compound	space group	system	method	RPA reaction energy for release of solid Se [eV per Se atom]
trigonal AlGeSe	P-3m1	reaction: release_Se	the RPA on a reaction (on r2SCAN's orbitals)	1.97